{"compound": "cubic gadolinium(III) oxide", "method": "vdW-DF3-opt2", "lattice constant a [Å]": 10.787, "measured": "a = 10.79 Å"}
{"compound": "zinc-blende cadmium(II) sulfide", "method": "rev-vdW-DF2", "longitudinal speed of sound [km/s]": 4.08, "transverse speed of sound [km/s]": 1.85, "Debye temperature [K]": 208, "measured": "CdS (P63mc): longitudinal speed of sound = 4.25 km/s (single crystal, low temperature, resonant Brillouin scattering), transverse speed of sound = 1.8 km/s (300 K), Debye temperature = 210 K (300 K)"}
{"compound": "cubic trinickel silicide (Ni3Si)", "space_group": "#221", "method": "PBEsol", "lattice constant a [Å]": 3.461, "measured": "a = 3.504 Å (Cu3Au type)"}
{"compound": "hcp elemental thallium", "method": "r2SCAN+D4", "longitudinal speed of sound [km/s]": 1.93, "transverse speed of sound [km/s]": 0.736, "Debye temperature [K]": 78.2, "measured": "longitudinal speed of sound = 1630 m/s, or 1.63 km/s (293 K), transverse speed of sound = 480 m/s, Debye temperature = 79 K (0 K, calorimetric, low-temperature limit)"}